DFT results

AlIn2P3 (I-4m2), anion: P by HSE06 => ΔE_rxn for hydrolytic decomposition yielding PH3 -1.60 eV per H₂O